Computed values

| compound | symmetry | case | functional | remark | result |
|---|---|---|---|---|---|
| cubic Li$_2$PtIn | F-43m, cubic | - | r2SCAN + Boltzmann transport with electron-phonon scattering | this method missed its lab check on Hall coefficients for a constant mean free path | ordinary R$_H$ at 295 K (low-field limit, negative if electron-like) 1.01 ×10⁻¹⁰ m³/C; μ$_{Hall}$ (T = 295 K, e-ph scattering only) 11 cm2/V·s |
| tetragonal SrCu$_2$Si$_2$ | I4/mmm, tetragonal | r²SCAN geometry | LAK + Boltzmann transport with a constant relaxation time | the same calculation in r2SCAN missed its lab check on Hall coefficients for a constant mean free path | weak-field ordinary Hall coefficient at 295 K with the magnetic field along the a axis 0.670 ×10⁻¹⁰ m³/C; ordinary Hall resistivity per unit field ρ$_H$/B at 295 K for weak B along c (negative for electron-like conduction) -0.113 ×10⁻¹⁰ m³/C; ordinary R$_H$ at 295 K (low-field limit, directional average, negative if electron-like) 0.409 ×10⁻¹⁰ m³/C |